First-principles data

We ran rev-vdW-DF2 on Mg_B defect in a freestanding h-BN monolayer (remark: depends on the cell's size; a lower bound, as the guest's own compounds aren't counted; not checked against measurements) and found that its formation energy when neutral (B-rich, with Mg from hcp Mg) is 5.45 eV and its formation energy when neutral (N-rich, with Mg from hcp Mg) is 2.90 eV. When substitutional nitrogen on the selenium sublattice of a suspended 2H-WSe2 monolayer at 2% compressive biaxial strain is calculated with rev-vdW-DF2 (remark: a lower bound, as the guest's own compounds aren't counted; not checked against measurements), the formation energy when neutral (W-rich, with N from N2 gas) is 0.12 eV and the formation energy when neutral (Se-rich, with N from N2 gas) is 0.84 eV. We ran rev-vdW-DF2 on tellurium atom replacing sulfur in a free-standing GaS monolayer (remark: not checked against measurements) and found that its formation energy when neutral (from solid Te and α-S) is 0.90 eV. When CH2 substituting for S in freestanding monolayer 2H-WS2 is calculated with r2SCAN+rVV10 (remark: not checked against measurements), the formation energy when neutral (from graphite, H2 gas and α-S) is 2.08 eV. When substitutional Ag on the Pd site in a freestanding pentagonal PdSe2 monolayer is calculated with rev-vdW-DF2 (remark: not checked against measurements), the formation energy when neutral (from fcc Ag and fcc Pd) is 1.15 eV. We ran r2SCAN+rVV10 on Pt on Se's site in free-standing monolayer 2H-MoSe2 (remark: not checked against measurements) and found that its formation energy when neutral (from fcc Pt and solid Se) is 3.01 eV. When Zn substituting for Mo in free-standing monolayer 2H-MoTe2 is calculated with r2SCAN+rVV10 (remark: a lower bound, as the guest's own compounds aren't counted; not checked against measurements), the formation energy when neutral (Mo-rich, with Zn from hcp Zn) is 3.18 eV and the formation energy when neutral (Te-rich, with Zn from hcp Zn) is 2.52 eV. When O-for-Se substitution in suspended single-layer GeSe with puckered (phosphorene-like) structure is calculated with rev-vdW-DF2 (remark: not checked against measurements), the formation energy when neutral (from O2 gas and solid Se) is -1.47 eV. When Zr_Hf defect in a free-standing 1T-HfS2 monolayer is calculated with r2SCAN+rVV10 (remark: not checked against measurements), the formation energy when neutral (from hcp Zr and hcp Hf) is 0.03 eV. When O on N's site in free-standing monolayer ZrNCl (β) is calculated with hybrid DFT (HSE06) (remark: depends on the cell's size; not checked against measurements), the formation energy when neutral (from O2 gas and N2 gas) is -2.20 eV. We ran rev-vdW-DF2 on Sb_P point defect in unsupported 1L black phosphorus (remark: not checked against measurements) and found that its formation energy when neutral (from solid Sb and black P) is 0.40 eV and its formation energy when neutral (with P from the monolayer itself and the rest from the elements) is 0.50 eV. We ran r2SCAN+rVV10 on interstitial In inside the layer of free-standing monolayer InSe (remark: the same atoms are lower as another defect; not checked against measurements) and found that its formation energy when neutral (from solid In) is 2.62 eV, its formation energy when neutral (In-rich) is 2.62 eV and its formation energy when neutral (Se-rich) is 3.82 eV. When Sb on Mo's site in free-standing monolayer 2H-MoS2 is calculated with r2SCAN+rVV10 (remark: a lower bound, as the guest's own compounds aren't counted; not checked against measurements), the formation energy when neutral (Mo-rich, with Sb from solid Sb) is 5.78 eV and the formation energy when neutral (S-rich, with Sb from solid Sb) is 3.00 eV. We ran hybrid DFT (HSE06) on an adatom of H on the Se face on free-standing monolayer MoSSe (Janus 2H) (remark: the same atoms are lower as another defect; not checked against measurements) and found that its formation energy when neutral (from H2 gas) is 1.80 eV. When Ge on Sn's site in free-standing monolayer SnS (puckered) is calculated with rev-vdW-DF2 (remark: not checked against measurements), the formation energy when neutral (from diamond-structure Ge and α-Sn) is 0.40 eV. When Zr adatom on freestanding monolayer 1T-ZrS2 is calculated with r2SCAN+rVV10 (remark: not checked against measurements), the formation energy when neutral (from hcp Zr) is 0.38 eV, the formation energy when neutral (Zr-rich) is 0.38 eV and the formation energy when neutral (S-rich) is 5.57 eV. When Ti on Hf's site in free-standing monolayer 1T-HfSe2 is calculated with hybrid DFT (HSE06) (remark: a lower bound, as the guest's own compounds aren't counted; not checked against measurements), the formation energy when neutral (Hf-rich, with Ti from hcp Ti) is 0.90 eV and the formation energy when neutral (Se-rich, with Ti from hcp Ti) is -3.75 eV. We ran r2SCAN+rVV10 on Ir_Pt defect in a free-standing 1T-PtSe2 monolayer (remark: a lower bound, as the guest's own compounds aren't counted; not checked against measurements) and found that its formation energy when neutral (Pt-rich, with Ir from fcc Ir) is 0.91 eV and its formation energy when neutral (Se-rich, with Ir from fcc Ir) is -0.16 eV. When Sb on Sn's site beside a vacancy of S in free-standing monolayer 1T-SnS2 is calculated with rev-vdW-DF2 (remark: a lower bound, as the guest's own compounds aren't counted; not checked against measurements), the formation energy when neutral (Sn-rich, with Sb from solid Sb) is 1.45 eV and the formation energy when neutral (S-rich, with Sb from solid Sb) is 0.89 eV. When (CH)_Te in free-standing monolayer GaTe is calculated with hybrid DFT (HSE06) (remark: a lower bound, as the guest's own compounds aren't counted; not checked against measurements), the formation energy when neutral (Ga-rich, with C from graphite and H from H2 gas) is 1.83 eV and the formation energy when neutral (Te-rich, with C from graphite and H from H2 gas) is 2.76 eV. We ran r2SCAN+rVV10 on an adatom of Ti on free-standing monolayer GeS (puckered) (remark: the same atoms are lower as another defect; not checked against measurements) and found that its formation energy when neutral (from hcp Ti) is 1.61 eV. We ran hybrid DFT (HSE06) on Se on S's site in free-standing monolayer 1T-PtS2 (remark: a hybrid suits the metal reservoir poorly; not checked against measurements) and found that its formation energy when neutral (from solid Se and α-S) is -0.01 eV. We ran r2SCAN+rVV10 on F on S's site in free-standing monolayer WSSe (Janus 2H) (remark: not checked against measurements) and found that its formation energy when neutral (from F2 gas and α-S) is -0.09 eV.